Calculated properties

Q: What does r²SCAN give for ScZr3Nb (P-1)?
A: The plasma frequency ωp is 2.43 eV, the Fermi-surface rms average of vF is 2.32 ×10⁵ m/s, the interconnect figure of merit ρλ is 20.8 ×10⁻¹⁶ Ω m², the smallest intraband plasma frequency is 2.15 eV, the ωp,max is 2.85 eV and the electrical resistivity times electron mean free path (ρ·λ) for transport along the best axis is 16.2 ×10⁻¹⁶ Ω m².

Task: estimate the r²SCAN result for HfNbCu (P4/nmm).
Answer: plasma frequency ωp 5.33 eV, Fermi-surface rms average of vF 4.96 ×10⁵ m/s, interconnect figure of merit ρλ 8.87 ×10⁻¹⁶ Ω m², smallest intraband plasma frequency 3.59 eV, ωp,max 6.02 eV and electrical resistivity times electron mean free path (ρ·λ) for transport along the best axis 6.96 ×10⁻¹⁶ Ω m²

Task: estimate the r²SCAN result for Fe5Si3 (Cmmm).
Answer: plasma frequency ωp 2.42 eV, Fermi-surface rms average of vF 3.12 ×10⁵ m/s, interconnect figure of merit ρλ 27.7 ×10⁻¹⁶ Ω m², smallest intraband plasma frequency 0.85 eV, ωp,max 3.46 eV and electrical resistivity times electron mean free path (ρ·λ) for transport along the best axis 14.5 ×10⁻¹⁶ Ω m²

Task: estimate the r²SCAN result for Zr6C5 (C2/c).
Answer: plasma frequency ωp 3.18 eV, Fermi-surface rms average of vF 4.65 ×10⁵ m/s, interconnect figure of merit ρλ 23.4 ×10⁻¹⁶ Ω m², smallest intraband plasma frequency 2.69 eV, ωp,max 3.50 eV and electrical resistivity times electron mean free path (ρ·λ) for transport along the best axis 19.7 ×10⁻¹⁶ Ω m²

Task: estimate the r²SCAN result for Rh6PtGa (C2/m).
Answer: plasma frequency ωp 3.61 eV, Fermi-surface rms average of vF 2.47 ×10⁵ m/s, interconnect figure of merit ρλ 10.6 ×10⁻¹⁶ Ω m², smallest intraband plasma frequency 3.19 eV, ωp,max 3.80 eV and electrical resistivity times electron mean free path (ρ·λ) for transport along the best axis 9.53 ×10⁻¹⁶ Ω m²

Task: estimate the r²SCAN result for Ti6MoCo5 (Immm).
Answer: plasma frequency ωp 3.35 eV, Fermi-surface rms average of vF 3.39 ×10⁵ m/s, interconnect figure of merit ρλ 16.1 ×10⁻¹⁶ Ω m², smallest intraband plasma frequency 3.30 eV, ωp,max 3.44 eV and electrical resistivity times electron mean free path (ρ·λ) for transport along the best axis 15.3 ×10⁻¹⁶ Ω m²

Q: What does r²SCAN give for AgGa2Al9 (P4/mmm)?
A: The plasma frequency ωp is 9.34 eV, the Fermi-surface rms average of vF is 11.9 ×10⁵ m/s, the interconnect figure of merit ρλ is 7.16 ×10⁻¹⁶ Ω m², the smallest intraband plasma frequency is 8.37 eV, the ωp,max is 9.79 eV and the electrical resistivity times electron mean free path (ρ·λ) for transport along the best axis is 6.53 ×10⁻¹⁶ Ω m².

Task: estimate the r²SCAN result for Mg2NiAg (P4/mmm).
Answer: plasma frequency ωp 6.45 eV, Fermi-surface rms average of vF 8.66 ×10⁵ m/s, interconnect figure of merit ρλ 11.0 ×10⁻¹⁶ Ω m², smallest intraband plasma frequency 6.35 eV, ωp,max 6.64 eV and electrical resistivity times electron mean free path (ρ·λ) for transport along the best axis 11.0 ×10⁻¹⁶ Ω m²

Task: estimate the r²SCAN+U result for Nb9MoO25 (C2).
Answer: plasma frequency ωp 0.56 eV, Fermi-surface rms average of vF 1.00 ×10⁵ m/s, interconnect figure of merit ρλ 208 ×10⁻¹⁶ Ω m², smallest intraband plasma frequency 0.38 eV, ωp,max 0.81 eV and electrical resistivity times electron mean free path (ρ·λ) for transport along the best axis 119 ×10⁻¹⁶ Ω m²

Q: What does r²SCAN give for Y4Pd3Ag (Pmm2)?
A: The plasma frequency ωp is 4.16 eV, the Fermi-surface rms average of vF is 4.85 ×10⁵ m/s, the interconnect figure of merit ρλ is 14.9 ×10⁻¹⁶ Ω m², the smallest intraband plasma frequency is 3.14 eV, the ωp,max is 4.99 eV and the electrical resistivity times electron mean free path (ρ·λ) for transport along the best axis is 10.8 ×10⁻¹⁶ Ω m².

Q: What does r²SCAN give for Y6Ir2Ge (Immm)?
A: The plasma frequency ωp is 1.79 eV, the Fermi-surface rms average of vF is 2.56 ×10⁵ m/s, the interconnect figure of merit ρλ is 42.8 ×10⁻¹⁶ Ω m², the smallest intraband plasma frequency is 1.66 eV, the ωp,max is 1.91 eV and the electrical resistivity times electron mean free path (ρ·λ) for transport along the best axis is 34.9 ×10⁻¹⁶ Ω m².

Q: What does r²SCAN give for Sr3AlGe3 (C2/m)?
A: The plasma frequency ωp is 1.51 eV, the Fermi-surface rms average of vF is 3.25 ×10⁵ m/s, the interconnect figure of merit ρλ is 74.2 ×10⁻¹⁶ Ω m², the smallest intraband plasma frequency is 1.15 eV, the ωp,max is 1.97 eV and the electrical resistivity times electron mean free path (ρ·λ) for transport along the best axis is 45.4 ×10⁻¹⁶ Ω m².